BiSbSe3 (space group Pmn2_1); DFT-HSE06; theoretical min. direct gap 0.80 eV
tungsten ditelluride (space group P6_3/mmc); HSE06+D3; heat of formation -0.1 eV/atom; vs measured: WTe2 (Pmn21): formation enthalpy -38 kJ/mol (single crystal, 298.15 K, fluorine combustion calorimetry)